## yttrium iridium oxide (YIr2O6) (P-31m)
r2SCAN results
phonon mean free path at 50% cumulative lattice thermal conductivity at room temperature (BTE, r2SCAN): 33.0 nm
relative weight of four-phonon processes in the scattering of heat-conducting phonons at room temperature (r2SCAN Boltzmann transport): 3.0 %

## copper cadmium zinc oxide (Cu4CdZnO8) (F-43m)
r2SCAN results
phonon mean free path at 50% cumulative lattice thermal conductivity at room temperature (BTE, r2SCAN): 78.6 nm
relative weight of four-phonon processes in the scattering of heat-conducting phonons at room temperature (r2SCAN Boltzmann transport): 3.8 %

## BaBe8As2P4 (I-4m2)
r2SCAN+rVV10 results
phonon mean free path at 50% cumulative lattice thermal conductivity at room temperature (BTE, r2SCAN): 12.4 nm
relative weight of four-phonon processes in the scattering of heat-conducting phonons at room temperature (r2SCAN Boltzmann transport): 6.6 %

## Ge7Se (Cmcm)
r2SCAN+rVV10 results
phonon mean free path at 50% cumulative lattice thermal conductivity at room temperature (BTE, r2SCAN): 51.2 nm
relative weight of four-phonon processes in the scattering of heat-conducting phonons at room temperature (r2SCAN Boltzmann transport): 14.5 %

## BeGeP2 (Pmma)
r2SCAN results
phonon mean free path at 50% cumulative lattice thermal conductivity at room temperature (BTE, r2SCAN): 152.6 nm
relative weight of four-phonon processes in the scattering of heat-conducting phonons at room temperature (r2SCAN Boltzmann transport): 5.2 %
r2SCAN gain in phonon thermal conductivity at room temperature with all elements monoisotopic: 10.2 %

## yttrium aluminum oxide (Y3AlO6) (Cmc21)
r2SCAN results
phonon mean free path at 50% cumulative lattice thermal conductivity at room temperature (BTE, r2SCAN): 41.1 nm
relative weight of four-phonon processes in the scattering of heat-conducting phonons at room temperature (r2SCAN Boltzmann transport): 5.4 %

## AlGe2Si2As (Pmn21)
r2SCAN+rVV10 results
phonon mean free path at 50% cumulative lattice thermal conductivity at room temperature (BTE, r2SCAN): 647.9 nm
average LTC at room temperature excluding isotope scattering, from r2SCAN Boltzmann transport calculations: 82.14 W/m-K
relative weight of four-phonon processes in the scattering of heat-conducting phonons at room temperature (r2SCAN Boltzmann transport): 13.4 %
increase in lattice thermal conductivity on isotopic purification at room temperature (dispersion-corrected r2SCAN): 19.7 %

## gadolinium tungsten oxide (Gd6WO12) (R-3)
r2SCAN results
phonon mean free path at 50% cumulative lattice thermal conductivity at room temperature (BTE, r2SCAN): 46.7 nm
relative weight of four-phonon processes in the scattering of heat-conducting phonons at room temperature (r2SCAN Boltzmann transport): 7.7 %

## mercury zinc antimonide (HgZn2Sb3) (Pbca)
r2SCAN results
phonon mean free path at 50% cumulative lattice thermal conductivity at room temperature (BTE, r2SCAN): 60.7 nm
average LTC at room temperature excluding isotope scattering, from r2SCAN Boltzmann transport calculations: 0.63 W/m-K
relative weight of four-phonon processes in the scattering of heat-conducting phonons at room temperature (r2SCAN Boltzmann transport): 16.4 %

## Rb3KGa4O8 (P212121)
r2SCAN+rVV10 results
phonon mean free path at 50% cumulative lattice thermal conductivity at room temperature (BTE, r2SCAN): 18.6 nm
average LTC at room temperature excluding isotope scattering, from r2SCAN Boltzmann transport calculations: 1.31 W/m-K
relative weight of four-phonon processes in the scattering of heat-conducting phonons at room temperature (r2SCAN Boltzmann transport): 21.0 %

## yttrium carbide (Y4C7) (P21/c)
r2SCAN results
phonon mean free path at 50% cumulative lattice thermal conductivity at room temperature (BTE, r2SCAN): 41.4 nm
relative weight of four-phonon processes in the scattering of heat-conducting phonons at room temperature (r2SCAN Boltzmann transport): 6.2 %

## CrVO2(OH)2 (P21/c)
r2SCAN+rVV10 results
phonon mean free path at 50% cumulative lattice thermal conductivity at room temperature (BTE, r2SCAN): 79.0 nm
relative weight of four-phonon processes in the scattering of heat-conducting phonons at room temperature (r2SCAN Boltzmann transport): 4.0 %

## tetragonal garnet CaGeO3
r2SCAN results
phonon mean free path at 50% cumulative lattice thermal conductivity at room temperature (BTE, r2SCAN): 50.6 nm
relative weight of four-phonon processes in the scattering of heat-conducting phonons at room temperature (r2SCAN Boltzmann transport): 4.0 %

## cobalt gallium vanadium selenide (CoGaV3Se8) (R3m)
r2SCAN results
phonon mean free path at 50% cumulative lattice thermal conductivity at room temperature (BTE, r2SCAN): 85.2 nm
relative weight of four-phonon processes in the scattering of heat-conducting phonons at room temperature (r2SCAN Boltzmann transport): 3.0 %

## copper scandium selenide (Cu9Sc5Se12) (P2)
r2SCAN+rVV10 results
phonon mean free path at 50% cumulative lattice thermal conductivity at room temperature (BTE, r2SCAN): 11.7 nm
average LTC at room temperature excluding isotope scattering, from r2SCAN Boltzmann transport calculations: 0.74 W/m-K
relative weight of four-phonon processes in the scattering of heat-conducting phonons at room temperature (r2SCAN Boltzmann transport): 31.2 %

## thulium yttrium oxide (Tm3YO6) (Pm)
r2SCAN results
phonon mean free path at 50% cumulative lattice thermal conductivity at room temperature (BTE, r2SCAN): 52.1 nm
average LTC at room temperature excluding isotope scattering, from r2SCAN Boltzmann transport calculations: 4.33 W/m-K
relative weight of four-phonon processes in the scattering of heat-conducting phonons at room temperature (r2SCAN Boltzmann transport): 10.0 %